Computed values

compound  system  theory  EA [eV]
Ge2SeTe  2D form, strained +2% along both in-plane axes  r²SCAN  3.7